Computed values

We ran harmonic transition-state theory on RPBE//rev-vdW-DF2 on the splitting of surface-bound Co(CH$_2$CHCH$_2$)(CO)$_3$ into adsorbed Co(CH$_2$CHCH)(CO)$_3$ and one hydrogen adatom on the silicon-terminated (111) face of CoSi$_2$ precovered with 8.1 chlorine atoms per square nanometer (1.49 nm² cell) (remark: the surface itself rearranges; the barrier may be too high, as the path starts above the reactants' lowest state; the layer rearranges into a higher form than its reference, and a lower one may exist; may be too fast, as any rise to the separated fragments isn't counted; the reactant is unbound in this method, so this means little) and found that its base-10 logarithm of the forward reaction rate constant in s⁻¹ at 200 °C is -21.0, its base-10 logarithm of the forward reaction rate constant in s⁻¹ at 300 °C is -15.2 and its base-10 logarithm of the forward reaction rate constant in s⁻¹ at 400 °C is -11.1.

When a Zn atom (bonded to 4 O; 2.39 Å from the defect) at interstitial H (charge +1; as a hydroxyl; nearest metals Zn at 2.4 Å, Ga at 2.4 Å, Zn at 2.4 Å, Ga at 2.6 Å and Zn at 3.0 Å) in amorphous Ga-Zn oxide (Ga:Zn = 1:1) is calculated with LAK on r²SCAN geometries (remark: such values missed their lab check; a learned potential made the glass; the sign means little, as η is near 1), the zinc-67 quadrupolar coupling C_Q is -21.8 MHz.

When the reaction Ru(cod)(CO)3* → Ru(CO)3* + cod* on Ru(0001) precovered with 7.5 CO per nm² (1.59 nm² cell, cod: 1,5-cyclooctadiene) is calculated with harmonic transition-state theory on rev-vdW-DF2 (remark: this method missed its lab check on clean surfaces' barriers; a ligand is bound by another atom than usual; only an estimate, as no saddle converged; may be too fast, as any rise to the separated fragments isn't counted), the base-10 logarithm of the forward reaction rate constant in s⁻¹ at 200 °C is -13.8, the base-10 logarithm of the forward reaction rate constant in s⁻¹ at 300 °C is -9.1 and the base-10 logarithm of the forward reaction rate constant in s⁻¹ at 400 °C is -5.8.

When the reaction H2* → 2 H* on Co/Si-terminated CoSi(100) precovered with 13.7 Si per nm² (1.17 nm² cell) is calculated with harmonic transition-state theory on r²SCAN+rVV10//rev-vdW-DF2 (remark: the same calculation in rev-vdW-DF2 missed its lab check on clean surfaces' barriers; the slab's lower magnetic state isn't used), the base-10 logarithm of the forward reaction rate constant in s⁻¹ at 200 °C is 4.1, the base-10 logarithm of the forward reaction rate constant in s⁻¹ at 300 °C is 5.0, the base-10 logarithm of the forward reaction rate constant in s⁻¹ at 400 °C is 5.6, the log₁₀(k_−1/s⁻¹), reverse step, per site with θ = 1 for each reacting adsorbate, T = 300 °C is -0.3 and the log10 of the reactive sticking coefficient at 300 °C is -6.4.

We ran DFT-PBEsol on Co in Fm-3m (in shear on (111) along [-1-12], other stresses relaxed) and found that its strain along the plane normal under 1.4% shear is 0.0 %, its strain along the plane normal under 3.5% shear is 0.1 %, its strain along the plane normal under 7% shear is 0.3 %, its strain along the plane normal under 10.5% shear is 0.6 % and its strain along the plane normal under 14% shear is 1.1 %.

We ran RPBE on Al$_3$Sc in Pm-3m (L12 structure, in biaxial tension in (100), equal strains in the plane, free along its normal) (remark: past the first instability in r2SCAN) and found that its average in-plane true stress at 9.4% biaxial strain is 10.1 GPa, its average in-plane true stress at 10% biaxial strain is 10.2 GPa, its average in-plane true stress at 10.2% biaxial strain is 10.1 GPa, its average in-plane true stress at 10.5% biaxial strain is 9.75 GPa, its average in-plane true stress at 11% biaxial strain is 8.20 GPa and its average in-plane true stress at 12% biaxial strain is 6.82 GPa.

When a surface W atom (bonded to 10 W, and to Cl and Sn of the adsorbate; 0.1 Å above the adsorbate-free surface's top heavy atom; one of 2 alike) beside reacted SnCl4 (split into Sn (on W) and 4 × Cl (on W)) on clean (110) surface of tungsten (coverage 0.88 per nm²) is calculated with r²SCAN on r²SCAN+rVV10 geometries (remark: other products may be lower), the initial-state Bader charge of W (no core hole) is 0.07 e, the final-state Bader charge of W, including the core-hole charge is -0.52 e and the peak-to-peak variation of the initial-state tungsten 4f7/2 shift among like atoms is 0.12 eV.

When the B-S pair (BGa–SN) in wurtzite GaN (charge +1, Cs symmetry, local vibrational mode: the 6th highest of 8, in a phonon gap) is calculated with DFT-r2SCAN (remark: its lab check passed, but had no case like this), the wave number within the harmonic approximation is 435 cm⁻¹, the ω$_{harm}$ (defect B: ¹¹B → ¹⁰B) is 439 cm⁻¹ and the ν̃_harm (¹⁴N → ¹⁵N at an N 1.60 Å from the defect B) is 430 cm⁻¹.

We ran PBEsol (partly with r²SCAN force constants) + T-matrix and Boltzmann transport on Pb on C's site in 3C-SiC in F-43m (charge +3, 3 unpaired electrons, no free-carrier scattering, 1e20 defects/cm³) (remark: the same calculation in r2SCAN missed its lab check on dopants that give free carriers; the defect's scattering is probably a little low; leaves out scattering by the defect's spin or reorientation; from a small supercell, whose images affect the defect strongly) and found that its defect contribution to the mean phonon scattering rate at 2 THz is 97 ns⁻¹, its defect contribution to the mean phonon scattering rate at 3 THz is 50 ns⁻¹, its defect contribution to the mean phonon scattering rate at 4 THz is 24 ns⁻¹, its defect contribution to the mean phonon scattering rate at 6 THz is 52 ns⁻¹, its defect contribution to the mean phonon scattering rate at 8 THz is 160 ns⁻¹ and its defect contribution to the mean phonon scattering rate at 12 THz is 180 ns⁻¹.

When C diffusion along the coincidence interface of Mo(001) with TiN(001) (matched at 8:9 surface cells, rotated by 45°, TiN strained by -0.7% and -0.7%) is calculated with DFT-r2SCAN (remark: this method missed its lab check; an idealized interface), the substitutional carbon energy relative to the most stable carbon state there is 1.30 eV and the ΔE(C_i) relative to the most stable C state there is 0.00 eV.

We ran PBEsol ΔSCF on r²SCAN+rVV10 geometries on a C atom (in C5MoO5; bonded to O, and to 3 Pd of the surface) of reacted Mo(CO)6 (split into C5MoO5 (on Pd) and CO (on Pd)) on clean (111) surface of palladium (coverage 0.95 per nm²) (remark: its lab check passed, but had no case like this; other products may be lower) and found that its BE(C 1s) relative to the Fermi edge with single-line experimental calibration is 285.75 eV.

We ran LC-ωPBE on silicon dangling bond with two Si neighbors and one O neighbor, near the interface between Si(001) and HfO$_2$ (0.6 Å into the Si from interface 2, the lower (001) face of Si against HfO2, total charge 0, reaction: Si• + H2O → Si-OH + H) (remark: one path at one site in one model; the released atom ends up bonded, not free; an end point may not be fully relaxed; more than one step, with one saddle converged; the path dips below its start; not checked against measurements) and found that its activation energy of the forward reaction is 1.15 eV.

We ran rev-vdW-DF2 on the elementary step Ni(C$_2$H$_5$)Cl(ads) + H(ads) → NiCl(ads) + C$_2$H$_6$(ads) on the Al-terminated (100) surface of NiAl (remark: this method puts whole depositions too far uphill) and found that its reaction energy with each species adsorbed separately is 0.47 eV.

When the C-Zn pair (CSi–ZnSi) in diamond cubic Si in Fd-3m (in its lowest form at each charge) is calculated with DD-r²SCAN, the defect relaxation volume in charge state -2 at E$_F$ = E$_{VBM}$ is -22.7 Å3, the relaxation volume in charge state -2 with the Fermi level at the conduction band minimum is -17.3 Å3, the formation energy shift per percent of tensile biaxial (001) strain, q = -2, at E$_F$ = E$_V$ is 178 meV/%, the strain sensitivity of the defect formation energy under [110] uniaxial tensile stress, signed minimum over orientations (q = -2, Fermi level at VBM) is 75 meV/% and the upper limit over orientations of the formation energy vs. tensile strain slope, uniaxial stress along [110], charge -2, Fermi energy at the valence band edge is 91 meV/%.

When the C-Fe pair (CO–FeGa) in beta-Ga$_2$O$_3$ in C2/m (in its lowest form at each charge) is calculated with DD-r²SCAN (remark: the pair may not be bound; not checked against measurements), the (+/0) level relative to the valence band maximum is 3.39 eV, the ∂(ε(+1/0) − E$_{VBM}$)/∂P is 4 meV/GPa and the linear pressure coefficient of E$_{CBM}$ − ε(+1/0) is 41 meV/GPa.

We ran HSE06 on r²SCAN geometries on ZnSe (F-43m) with a substitutional chlorine concentration of 1.4×10²¹ cm⁻³ (6.25% of the selenium sublattice) (periodic array of neutral dopants, at the undoped r2SCAN lattice, no spin-orbit coupling) (remark: this method missed its lab check; the sampled k-points may miss some valleys) and found that its blue shift of the absorption edge of the undoped host at the same electron concentration in jellium is 1.495 eV, its Drude effective mass of the pure host with as many conduction electrons on a homogeneous positive background is 0.388 m_0 and its unscreened ω$_p$ of the jellium-compensated pristine host at equal electron concentration is 2.21 eV.

We ran LAK on r²SCAN geometries on an O atom (bonded to 1 In and 2 Ga; 2.69 Å from the defect) at an O vacancy holding two H (charge 0; as two H on metals; the missing O was bonded to 2 In and 2 Ga; nearest metals Ga at 2.2 Å, Ga at 2.2 Å, In at 2.3 Å, In at 2.8 Å and In at 3.4 Å) in a-In-Ga-O (cation ratio In:Ga = 1:1) (remark: such values missed their lab check; a learned potential made the glass) and found that its ¹⁷O quadrupole coupling constant (C_Q) is 5.57 MHz.

When the Ge-C pair (Ge$_\text{C}$–C$_\text{i}$) in cubic diamond (C) (in its lowest form at each charge) is calculated with DFT-r2SCAN (remark: the spin is unsure), the (+/0) level relative to the valence band maximum is 0.43 eV, the ∂(ε(+1/0) − E$_{VBM}$)/∂P is 1 meV/GPa and the linear pressure coefficient of E$_{CBM}$ − ε(+1/0) is 4 meV/GPa.

We ran a mean-field microkinetic model on optB88-vdW//rev-vdW-DF2 (worse than guessing on published processes) on thermal ALD of Mo2N on Mo/N-terminated β-Mo2N(001) from MoH2Cp2, then N2H4 (doses: 10 Pa for 2 s then 100 Pa for 10 s, with 5 s purges) (remark: this model missed its lab check; the model lacks some of a nitride's states, so a lack of growth may be false; the precursor already loosens a ligand as it lands; the model has no sink for the precursor's carbon, so any that stays limits growth; saturation is unsure, as dense layers rebuild the surface; no growth of Mo2N, with solid C favoured; that may be false, as this functional puts deposition too far uphill) and found that its net GPC (Mo, 400 °C) is 0.00 atoms/nm² and its net GPC (N, 400 °C) is 0.00 atoms/nm².

When an ordered monolayer of the sulfonic acid C12H26O3S (R-SO3H → RSO3* + H*, R = dodecyl, H* on a surface anion) on bare (100) surface of MgO (3.79 molecules per nm², 1 per cell) is calculated with rev-vdW-DF2 (remark: this kind of calculation missed its lab check; such tilts were far too large), the chain tilt with respect to the substrate normal is 49 degrees.

We ran binary-encounter-Bethe (BEB) theory on Hartree-Fock orbitals with an ωB97M-V threshold on gaseous AsH(NH2) (name: amidohydridoarsenic) (remark: this method missed its lab check) and found that its peak value of the total electron ionisation cross-section Q$_{ion}$ is 7.08 Å².

We ran DFT-r2SCAN on H_i close to the Ge(001)–SiO$_2$ boundary (1.0 Å into the amorphous SiO2 from interface 2, bonded to 1 O at charge +1, bonded to 1 Ge at charge -1) (remark: one site in one model; its rebonding leaves an atom further out short of a bond; the H stays a proton, with its electrons on the stack's own atoms; its depth differs with its charge; the same calculation in HSE06 missed its lab check) and found that its spacing of the (q/q−1) and (q+1/q) charge transition levels, U_eff = ε(q/q−1) − ε(q+1/q), at q = 0 is -0.48 eV.

We ran LC-ωPBE-D3(BJ)/SMD//B3LYP-D4 on the reaction of the OH⁻ anion with Si(OH)F$_2$–OSiH$_3$ (model compound for SiO$_2$) that cleaves the Si–O linkage in water (6 further explicit waters, etchant at 1 mol/L, associative path) (remark: this method missed its lab check) and found that its activation free energy at 25 °C (largest rise from the reactants or any earlier minimum) is 64.8 kJ/mol and its log10 of the pseudo-first-order Eyring rate constant per bond in s⁻¹ at 25 °C and 1 mol/L etchant is 1.4.

When an O-vacancy–2F complex near the interface of a Si$_4$O$_5$N$_2$ overlayer on Si(001) (4.7 Å into the amorphous Si4O5N2 from interface 1) is calculated with DFT-HSE06 (remark: one site in one model; shallow levels aren't counted; its depth differs with its charge), the single stable charge state over the full range of E$_F$ in the Si gap is 0.00 e.

When an In-vacancy defect near the Al$_2$O$_3$–In$_{0.5}$Ga$_{0.5}$As(001) (cation-terminated) interface (6.4 Å into the In0.5Ga0.5As from interface 2, the lower cation-terminated (001) face of In0.5Ga0.5As against Al2O3, at a site bonded to 4 As) is calculated with TASK (remark: one site in one model; the defect moves or rebonds away from this site; the same calculation in HSE06 missed its lab check), the thermodynamic charge-state transition energy (+1/-2) from the valence band top of In$_{0.5}$Ga$_{0.5}$As is 0.25 eV.

When F on O's site next to In on Hf's site in monoclinic HfO2 in P21/c (charge -1, spin 1/2, on the O site with 3 Hf at a mean 2.08 Å, about C1 symmetry, nucleus: O with 3 Hf at 2.11 to 2.20 Å and 1 In at 2.29 Å, 2.29 Å from the atom with the most spin) is calculated with DFT-HSE06 (remark: this charge is never the stable one), the spin-up minus spin-down p occupation in the atom's PAW sphere is 0.013 electrons.

We ran HSE06-D3(BJ)//r²SCAN+rVV10 on the reaction SiH2Cl* → SiH2* + Cl* (decomposition of an adsorbed fragment; the group's Cl moves to a surface Ge atom that is three or more bonds from its site, and its Si atom bonds to a surface Ge atom that is two bonds from its site) at the two atoms of one dimer (Ge-SiH2Cl and Ge-Cl) on otherwise clean germanium(001)-2×1, strained by −3.0% in-plane (2.41 nm² cell) (remark: not checked against measurements; the reference surface relaxed to a lower form) and found that its reaction energy for forming the product at the most favorable site found is -0.01 eV.

When the ligand transfer F* + SiCl(CH3)3 → Cl* + SiF(CH3)3, which hands Cl to a top Mg atom (originally bonded to 5 F) on MgF$_2$ (110) surface (1.58 nm² cell) is calculated with r²SCAN+rVV10 (remark: not checked against measurements), the energy of the most stable bound state found, relative to the separated reactants is -1.46 eV.

We ran PBEsol ΔSCF on r²SCAN+rVV10 geometries on a Mg atom (bonded to 2 C, and to 2 Ru and 2 Al of the surface) of intact adsorbed MgCp2 on bare RuAl(110) (coverage 1.00 per nm²) (remark: not checked against measurements; partly dissociated, with a bond stretched by over 18%; at best metastable, as a reacted form is lower) and found that its core-level Mg 2p3/2 binding-energy shift (relative to Mg bonded to 10 C in gaseous MgCp2, after adding the adsorbate-free surface's work function) is -1.92 eV.

When the Mg-Zn pair (MgIn–ZnIn) in cubic In$_2$O$_3$ (charge -1, spin 1/2, on the In site with 6 O at a mean 2.18 Å and the In site with 6 O at a mean 2.19 Å, about C1 symmetry, nucleus: Zn with 5 O at 2.01 to 2.24 Å, part of the defect, 2.67 Å from the atom with the most spin) is calculated with DFT-HSE06 (remark: this charge is never the stable one; the isotropic part lacks core polarization), the a$_{iso}$(⁶⁷Zn) is -16.9 MHz and the ⁶⁷Zn dipolar hyperfine coupling T (A∥ = a$_{iso}$ + 2T) is 1.08 MHz.

We ran harmonic transition-state theory on optB88-vdW//rev-vdW-DF2 on breakdown of RhCl(PF3)2* into RhCl(PF3)* and PF3* on an Rh(111) surface carrying a preadsorbed B layer of 23.5 atoms per nm² (supercell area of 1.57 nm²) (remark: the same calculation in rev-vdW-DF2 missed its lab check on clean surfaces' barriers; the surface itself rearranges; a bond is so stretched that an adsorbate may be little more than its pieces; the layer rearranges into a higher form than its reference, and a lower one may exist; it may split as it lands; the layer has a lower arrangement that the search missed; the barrier may be far too high, as the path may not begin at the reactant's lowest pose; the search may have missed a lower arrangement of the layer; may be too fast, as any rise to the separated fragments isn't counted) and found that its base-10 logarithm of the forward reaction rate constant in s⁻¹ at 200 °C is 3.4, its base-10 logarithm of the forward reaction rate constant in s⁻¹ at 300 °C is 5.2 and its base-10 logarithm of the forward reaction rate constant in s⁻¹ at 400 °C is 6.5.

We ran ωB97X-D3(BJ) on the vapor-phase conversion of TiF$_4$ and SnCl$_4$ into TiClF$_3$ and SnCl$_3$F by exchange of ligands and found that its relative entropy ΔS of the singlet TS in step 1 of 2 at 298 K and 1 bar (separated reactants as zero) is -155.8 J/(mol K) and its vibrational zero-point term in H(TS) − H(separated reactants) for elementary step 1 of 2 along the singlet route is 2.9 kJ/mol.